Computed values

* SbNbSe₄ (Cmmm, orthorhombic), on the lattice of SbNbS4: PBEsol electronic DOS in a window of about ±0.2 eV centered on the Fermi energy 0.482 states/eV per atom
* Y3Ir2Ga2Sb2 (C2/m), +1.5% uniaxial strain along [001], other dimensions held: PBEsol electronic DOS in a window of about ±0.2 eV centered on the Fermi energy 0.466 states/eV per atom, energy difference ΔE with respect to the unstrained lattice 2.263 meV atom⁻¹, σ (uniaxial, tension positive) 2.635 GPa
* zinc-blende aluminum phosphide (F4̄3m, cubic): PBE (remark: without LO-TO splitting) highest Γ-point phonon frequency 427 cm-1; vs experiment: zone-centre TO phonon = 54.62 meV, or 440.5 cm⁻¹ (zincblende, 300 K)
* Bi2Sb2S3Se3 (R3m), +1% uniaxial strain along [1-100]: PBE+D3(BJ) calculated Eg (direct) 0.300 eV
* WMo₂ReSe₈ (Pmm2, orthorhombic): optB86b-vdW electronic DOS in a window of about ±0.4 eV centered on the Fermi energy 0.226 states/eV per atom
* HfSSe (P2/m, monoclinic), +2.25% biaxial strain in the (100) plane, other dimensions held: PET-OMat-S+D3(BJ) (machine-learned potential) lowest ω_opt(Γ) (< 0 if imaginary) 55.98 cm-1
* InGaTe2 (R3m): PBE+D3(BJ) (remark: doubtful: the gap is so narrow that the bands may be crossed or inverted) calculated Eg (direct) 0.069 eV
* Ge₂As₂Te₅ (P3̄m1, trigonal), at 3 GPa: rev-vdW-DF2 relative volume variation -5.541 %
* TiMoTe₄ (P6̄m2, hexagonal), +1.2% biaxial strain in the (0001) plane: r2SCAN+SOC electronic DOS in a window of about ±0.2 eV centered on the Fermi energy 0.246 states/eV per atom
* ScGaO₃ (R32, rhombohedral): r2SCAN electron effective mass m* 0.50 m0
* Pb₂HfTiO₆ (P4/mmm, tetragonal): PBEsol calculated Eg 1.61 eV
* GeC (P63/mmc): GFN1-xTB (tight binding) (remark: doubtful: it relaxed to a cell whose proportions differ from the given one's by over 8%) calculated Eg 1.42 eV
* zinc-blende gallium nitride (F4̄3m, cubic): LDA average electronic part of the relative permittivity 6.139, long-wavelength index of refraction (isotropic average) 2.478, birefringence Δn (ne − no) 0.000; vs experiment: electronic permittivity = 5.3 (zincblende, 300 K), refractive index = 2.5 (zincblende, at 413 nm)
* LiGaO2 (P41212): mBJ electron effective mass m* 0.52 m0
* stannous fluoride (P4₁2₁2, tetragonal), +1% biaxial strain in the (110) plane: PBEsol0 (remark: doubtful: it includes the strain energy of another functional's geometry) energy difference ΔE with respect to the unstrained lattice 2.531 meV atom⁻¹
* wurtzite AlN (P63mc), -2% biaxial strain in the (0001) plane: PBE calculated Eg (direct) 4.327 eV; vs experiment: unstrained AlN (2H, P63mc): band gap = 6.2 eV (direct)
* SnSi₃ (Fmm2, orthorhombic): SevenNet-l3i5 (machine-learned potential) lowest ω_opt(Γ) (< 0 if imaginary) 134.7 cm-1
* CsSe₂O₆ (Fd3̄m, cubic): r2SCAN unit-cell parameter a 9.800 Å, D_calc 5.461 g/cm^3, avg. NN distance rNN 1.987 Å
* TaNb2C3 (P-3m1), +3.6% uniaxial strain along [0001], other dimensions held: PBE avg. NN distance rNN 2.260 Å, shortest C–neighbor distance in the first coordination shell 2.257 Å, distance from carbon to the furthest atom in its first coordination sphere 2.284 Å
* CsGeI₂Br (P4/mmm, tetragonal): PBEsol lowest ω_opt(Γ) (< 0 if imaginary) -114.0 cm-1
* HfSi₅N₈ (Pm, monoclinic): PET-MAD-S 1.6 (machine-learned potential) lowest ω_opt(Γ) (< 0 if imaginary) 61.76 cm-1
* RhCo (Imma, orthorhombic): PBE (remark: doubtful: it includes the strain energy of another functional's geometry) configurational energy (R3̄m ordering taken as zero) 0.186 meV atom⁻¹
* Fe2IrCo (Cmmm): r2SCAN electronic DOS in a window of about ±0.2 eV centered on the Fermi energy 0.632 states/eV per atom, degree of spin polarisation around EF -36.82 %, maximum local spin moment 3.079 μB
* In₆P₄SbAs (Cm, monoclinic): MACE-MPA-0+D3(BJ) (machine-learned potential) lowest ω_opt(Γ) (< 0 if imaginary) 46.14 cm-1
* rock-salt CrN (Fm-3m): r2SCAN (remark: not the ground state) magnetization M 1.42 μB per atom
* Ga2Al2PAs3 (Cm), -2% uniaxial strain along [100]: GFN1-xTB (tight binding) average volume per atom 22.2 A^3/atom
* PtPI, sheet: PBE calculated Eg (direct) 1.473 eV
* magnesium sulfide (P6₃mc, hexagonal): PBEsol directionally averaged hole effective mass (harmonic mean) 0.746 m0
* BaSr₃F₈ (Pm3̄m, cubic): LDA directionally averaged hole effective mass (harmonic mean) 2.864 m0
* LuOF (R-3m): HSE03 calculated Eg (direct) 6.787 eV
* LaPdRuSn₂ (I4̄m2, tetragonal), -0.8% uniaxial strain along [001]: PBE average volume per atom 22.8 A^3/atom
* MoSeTe, 2D sheet: LDA (remark: without LO-TO splitting) highest Γ-point phonon frequency 325 cm-1